DFT results

According to r2SCAN, the (001) CaIrGaAl surface (C2/m) (7.1 Å thick) has a mean density of states in a window of roughly ±0.2 eV centred on EF of 0.507 states/eV per atom. According to HSE12s, the (100) surface of V5Mo7 (C2/m) (12.9 Å film) (remark: doubtful) has a mean density of states in a window of roughly ±0.2 eV centred on EF of 0.656 states/eV per atom. At the r2SCAN level, the (11-20) Ti2GaN surface (R3m) (5.9 Å thick) shows a mean density of states in a window of roughly ±0.2 eV centred on EF of 0.656 states/eV per atom. At the MVS level, the (100) Sr2InAs2 surface (Cmc2_1) (6.5 Å thick) shows a mean density of states in a window of roughly ±0.2 eV centred on EF of 0.201 states/eV per atom. At the PBEsol level, a (100) slab of SrMgAg5 (thickness ≈ 7 Å) (remark: doubtful) shows a mean density of states in a window of roughly ±0.2 eV centred on EF of 0.362 states/eV per atom. At the LDA level, the (110) Cs2NaTiBr6 surface (Fm-3m) (11.5 Å thick) shows a mean density of states in a window of roughly ±0.2 eV centred on EF of 0.740 states/eV per atom, a spin polarisation of the electronic states near the Fermi level of 100 % and a maximum local spin moment of 1.117 μB. According to r2SCAN, the (10-11) ZrFe6Ge6 surface (P6/mmm) (7.6 Å thick) (remark: not the ground state) has a mean density of states in a window of roughly ±0.2 eV centred on EF of 0.556 states/eV per atom, a spin polarisation of the electronic states near the Fermi level of -12.84 % and a maximum local spin moment of 2.896 μB. According to HSE06, the (110) surface of Sc2ZnN (Cmcm) (9.3 Å film) has a mean density of states in a window of roughly ±0.2 eV centred on EF of 0.504 states/eV per atom. According to HSE06+D3(BJ), a 2D form of TaWS2Se2 (Cm) (number of layers: 1) has a mean density of states in a window of roughly ±0.2 eV centred on EF of 0.312 states/eV per atom. At the r²SCAN+SOC level, the (001) Ta2Al surface (I4_1/amd) (19.4 Å thick) shows a mean density of states in a window of roughly ±0.2 eV centred on EF of 0.511 states/eV per atom. At the r²SCAN+SOC level, the (10-11) Pt3Te2 surface (R32) (14.1 Å thick) shows a mean density of states in a window of roughly ±0.2 eV centred on EF of 0.400 states/eV per atom. At the PBEsol level, the (010) Y4Co4Ga surface (C2/m) (4.0 Å thick) (remark: doubtful) shows a mean density of states in a window of roughly ±0.2 eV centred on EF of 1.324 states/eV per atom. At the HSE12s level, the (11-20) surface of BaSrPtGe (R3m) (11.0 Å film) shows a mean density of states in a window of roughly ±0.2 eV centred on EF of 0.709 states/eV per atom. According to PBEsol, the (110) ScNi2Sb surface (Fm-3m) (4.4 Å thick) (remark: doubtful) has a mean density of states in a window of roughly ±0.2 eV centred on EF of 0.774 states/eV per atom. At the HSE06 level, the (101) surface of Ca5Au4Ge (P4/mmm) (10.4 Å film) shows a mean density of states in a window of roughly ±0.2 eV centred on EF of 0.412 states/eV per atom. At the r2SCAN level, the (101) Ta2Mo3 surface (P4/mmm) (12.5 Å thick) shows a mean density of states in a window of roughly ±0.2 eV centred on EF of 0.770 states/eV per atom. At the HSE06 level, the (111) surface of Hf3Si (Pm-3m) (12.2 Å film) shows a mean density of states in a window of roughly ±0.2 eV centred on EF of 0.708 states/eV per atom. At the r2SCAN level, Y2IrNi (Fm-3m) shows a mean density of states in a window of roughly ±0.2 eV centred on EF of 0.532 states/eV per atom and a Fermi velocity averaged over the Fermi surface of 6.192 10⁵ m/s. According to HSE06, the (010) surface of NbPtSi (Pnma) (5.7 Å film) has a mean density of states in a window of roughly ±0.2 eV centred on EF of 0.542 states/eV per atom. According to r2SCAN, the (100) surface of SrIr2Ge2 (I4/mmm) (6.3 Å film) (remark: doubtful) has a mean density of states in a window of roughly ±0.2 eV centred on EF of 0.475 states/eV per atom. At the LDA level, Mg2Ti4CN (P-3m1) shows a mean density of states in a window of roughly ±0.2 eV centred on EF of 0.705 states/eV per atom. According to PBEsol, Zr3Fe2Cu (P4/mmm) has a mean density of states in a window of roughly ±0.2 eV centred on EF of 0.739 states/eV per atom, an isotropic shear modulus μ (Hill approximation) of 51.33 GPa, a VRH Young's modulus of 138.8 GPa, a c11 of 254.4 GPa, a c12 of 109.8 GPa and a c13 of 110.4 GPa. According to HSE06, the (100) Ca5LaN4 surface (C2/m) (7.6 Å thick) has a mean density of states in a window of roughly ±0.2 eV centred on EF of 0.319 states/eV per atom. At the r2SCAN level, the (100) Pt2Ni5Ga2 surface (C2/m) (10.5 Å thick) shows a mean density of states in a window of roughly ±0.2 eV centred on EF of 1.240 states/eV per atom. At the PBEsol level, a (101) slab of YAuBi2 (thickness ≈ 8 Å, indexed as {112} in the underlying tetragonal cell) shows a mean density of states in a window of roughly ±0.2 eV centred on EF of 0.495 states/eV per atom. At the GAM level, HfNbAg (P4/nmm) shows a mean density of states in a window of roughly ±0.2 eV centred on EF of 0.869 states/eV per atom, an isotropic shear modulus μ (Hill approximation) of 56.21 GPa, a VRH Young's modulus of 145.6 GPa, a c11 of 175.6 GPa, a c12 of 91.39 GPa and a c13 of 97.74 GPa. According to LDA, TaPt2S3Se3 (Cm) has a mean density of states in a window of roughly ±0.2 eV centred on EF of 0.494 states/eV per atom. According to r2SCAN, the (100) surface of CsAgBiCl6 (C2) (10.7 Å film) (remark: doubtful: the average over energy may be far from the value at the Fermi level itself, and can even change the other way) has a mean density of states in a window of roughly ±0.2 eV centred on EF of 0.431 states/eV per atom. According to PBEsol, the (100) surface of AgPS (Pnma) (17.7 Å film) has a mean density of states in a window of roughly ±0.2 eV centred on EF of 0.061 states/eV per atom. At the PBEsol level, the (11-20) LaAuGe surface (P-6m2) (11.0 Å thick) shows a mean density of states in a window of roughly ±0.2 eV centred on EF of 0.596 states/eV per atom. At the r²SCAN+rVV10 level, the (100) face of TiSi (titanium monosilicide) (Cmmm) (16.2 Å thick) (remark: doubtful) shows a mean density of states in a window of roughly ±0.2 eV centred on EF of 0.548 states/eV per atom. At the PBEsol level, the (10-10) surface of Y3Au2Ag3 (P-62m) (6.4 Å film) shows a mean density of states in a window of roughly ±0.2 eV centred on EF of 0.720 states/eV per atom.